Formula  Symmetry  Method  Crystallographic density Dx [g/cm^3]  Mean nearest-neighbour distance [Å]  Unit-cell parameter a [Å]  Unit-cell parameter c [Å]  ⟨dNN⟩ (Al site, 12-fold coordination) [Å]
ScTi4Al5  P4/mmm  PBEsol  3.776  2.823  2.834  20.33  2.848